Calculated properties

Pd [Fm-3m] / DFT-PBEsol / Drude plasma energy (mean over directions): 7.485 eV / resistivity times mean free path, ρλ (mean over directions): 4.042 10⁻¹⁶ Ω m²; vs measured: plasma energy 6.5 eV (crystalline, Drude fit)
fcc platinum / DFT-PBEsol / Drude plasma energy (mean over directions): 8.877 eV / resistivity times mean free path, ρλ (mean over directions): 3.453 10⁻¹⁶ Ω m²; vs measured: plasma energy 5.1 eV